Computed values

When a surface O atom (bonded to O and 3 Zr; 1.1 Å below the adsorbate-free surface's top heavy atom) beside reacted F2 (split into 2 × F (on Zr)) on OH-terminated m-ZrO2(-111) (4.5 bridging OH nm⁻²) (coverage 0.75 per nm²) is calculated with r2SCAN ΔSCF on r2SCAN+rVV10 geometries (remark: its lab check passed, but had no case like this; other products may be lower), the O 1s XPS shift due to initial-state effects, measured from the substrate's own peak is 2.37 eV.

When missing oxygen atom in amorphous In-Zn oxide with an In-to-Zn atomic ratio of 1:5 is calculated with HSE (remark: a learned potential made the glass; probably too shallow; leaves out levels buried in the valence band; some of its traps are shallow in r2SCAN, and may ionise in a larger cell), the std. dev. over sites of the occupied defect KS level, charge 0 is 0.38 eV.

When the gas-phase DI channel e⁻ + NiFCl → 2e⁻ + NiCl⁺ + F is calculated with r2SCAN-D4//ωB97X-D3(BJ) (remark: not checked against measurements), the 0 K thermochemical threshold energy is 13.92 eV.

We ran HSE06 on r2SCAN geometries on an O atom (bonded to 1 In, 1 Ga and 2 Zn; 2.96 Å from the defect) at an O vacancy holding one H (charge +1; as H on metal; the missing O was bonded to 3 In; nearest metals In at 2.1 Å, In at 2.2 Å, In at 2.4 Å, In at 3.1 Å and In at 3.2 Å) in non-crystalline In–Ga–Zn oxide with [In]:[Ga]:[Zn] = 4:2:3 (remark: such values missed their lab check; a learned potential made the glass) and found that its ¹⁷O quadrupole coupling C_Q (eQV_zz/h) is -2.62 MHz.